compound; space group; system; functional; remark; result; measured
MgBe2N2; P-3m1; -; DD-RSH-CAM; -; theoretical band-gap energy 6.28 eV; -
HfPdGa2; Pnma; (211) surface; r²SCAN; -; work function φ 4.42 eV; -
YZrN2; R-3m, no. 166; (10-14) slab; r²SCAN; -; adsorption energy of intact H2 (r²SCAN) -0.11 eV; -
Bi2Se3; C2/m; (10-1) surface; r2SCAN+rVV10; perhaps lowered by a distortion; surface energy σ 0.24 J/m2; -
HfTiAl; P-3m1, no. 164; (11-20) slab; r²SCAN; -; work function φ 4.43 eV; -
ordered Cd0.5Zn0.5SiAs2; I-4, no. 82; carriers: holes; PBEsol, with HSE06's band energies; -; "full-matrix-element hole mobility along the axis where it is largest 500 cm²/(V s); basal-plane hole mobility (tetragonal, trigonal or hexagonal crystal) 310 cm²/(V s); c-axis hole mobility (tetragonal, trigonal or hexagonal crystal) 500 cm²/(V s); product of the hole mobility and the 3/2 power of the relative DOS effective mass 120 cm²/(V s); hole transport lifetime τtr 92 fs; p-type Seebeck coefficient magnitude predicted by that model for 10¹⁸ carriers/cm³ 370 μV/K"; -
N2SeS2O2; C2/c; (111) surface; r2SCAN+rVV10; -; surface energy σ 0.15 J/m2; -
Sc24Ge8N16F; P-6m2; no spin; r²SCAN; -; "density 4.65 g/cm^3; cohesive energy of the solid 5.90 eV/atom; total density of states (TDOS) at EF 0.21 per eV per atom"; -
BaSb2O(BO3)2; P63/m; -; r2SCAN+rVV10; -; heat of formation -2.25 eV/atom; -
monoclinic Y2MoO6; -; N(i) defect; r2SCAN, against HSE06's band edges; -; "donor ionization energy ΔED from the conduction band edge 1.85 eV; acceptor level above the VBM 2.31 eV; trap depth of the deepest defect level, relative to the nearest band edge 1.58 eV"; -
Ba2Ti6O13; C2/m, no. 12; (110) slab; r²SCAN; -; surface energy σ 0.99 J/m2; -
Nb4GaC3; P6_3/mmc, no. 194; -; r²SCAN; -; "density 7.69 g/cm^3; decomposition energy (negative if stable) -14 meV atom⁻¹; cohesive energy of the solid 7.09 eV/atom; total density of states (TDOS) at EF 0.28 per eV per atom"; -
Mg6AgIn3; P2_1/m, no. 11; (31-1) slab; RPBE; -; H adsorption energy (RPBE) -0.11 eV; -
HgAs2O6; P-31m, no. 162; (10-12) slab; band alignment in G0W0 (on r2SCAN's bands); -; "IP (G0W0) 8.97 eV; EA (G0W0, most stable surface) 5.85 eV"; -
SrY2Te4; P2/m, no. 10; -; the study of doping limits (r2SCAN+rVV10, against HSE06's band edges); -; "n-type doping limit below the conduction band minimum -0.45 eV; p-type Fermi level limit above Ev 0.40 eV"; -
NaBi5Ta4O18; Cm, no. 8; -; HSE06; -; atomic volume 13.7 Å³/atom; -
Co2GaGe; Fm-3m; -; r²SCAN; -; theoretical band-gap energy 0.00 eV; -
AuPN2; Fdd2, no. 43; -; r²SCAN; -; heat of formation 0.15 eV/atom; -
LiBC; P63/mmc; -; HSE06+D3; -; heat of formation -0.49 eV/atom; -
HfAu5; C2/m, no. 12; -; r²SCAN; -; bulk modulus 148 GPa; -
monoclinic molybdenum(IV) oxide; -; (11-1) slab; r²SCAN; -; work function φ 4.22 eV; MoO2 (P21/c): work function = 5.9 eV (photoemission spectroscopy)
Cs2V5O13; I4mm, no. 107; -; r2SCAN+U; -; atomic volume 17.9 Å³/atom; -
D022 hafnium trialuminide; I4/mmm, no. 139; -; r2SCAN+rVV10; -; atomic volume 16.9 Å³/atom; -
MnGa2; P4/mmm; -; PBEsol; -; "modulus of rigidity 59 GPa; Young modulus 151 GPa"; -